Simulation summary

compound  system  method  result
monoclinic P21/c ZrO<sub>2</sub> with 12.5% of the cation sites substituted by Mo and 6.25% left vacant for charge compensation  stress-free, Zr<sub>26</sub>Mo<sub>4</sub>O<sub>64</sub> SQS supercell, one configuration  r2SCAN+rVV10  mean Bader net atomic charge on molybdenum 2.82 e; mean Bader net atomic charge on zirconium 2.68 e; mean Bader net atomic charge on oxygen -1.26 e
polar orthorhombic (Pca21) HfO2 with Mo on 6.25% of the cation sites and compensating vacancies on 3.12% of the cation sites  stress-free, one quasi-random Hf29Mo2O64 cell  r2SCAN+rVV10  mean Bader net atomic charge on molybdenum 2.85 e; mean Bader net atomic charge on hafnium 2.73 e; mean Bader net atomic charge on oxygen -1.33 e
a random bcc W0.25Mo0.75 alloy  -  r2SCAN meta-GGA  average Bader atomic charge of Mo 0.05 e; average Bader atomic charge of W -0.14 e